antiperovskite Mn3CuN [Pm-3m, no. 221] / r²SCAN (remark: the magnetic order is undecided) / magnetic moment 2.14 μB per atom
In1 Pt1 [Pm-3m, no. 221] / r2SCAN+rVV10 / magnetic moment 0.00 μB per atom
Ag1 Al1 Be2 Mg1 Te5 [C2, no. 5] / r2SCAN+rVV10 / magnetic moment 0.00 μB per atom
Ba1 Cl1 F3 Zn1 [Cmc21, no. 36] / r²SCAN / magnetic moment 0.00 μB per atom
Al1 Hf6 N4 [R-3m, no. 166] / PBEsol / magnetic moment 0.00 μB per atom
Ba3(AsO4)2 [R-3m] / r²SCAN / magnetic moment 0.00 μB per atom
Ga2 Se5 [Pnn2, no. 34] / HSE06 / magnetic moment 0.00 μB per atom
MgAl2SiP4 [Pc] / r²SCAN / magnetic moment 0.00 μB per atom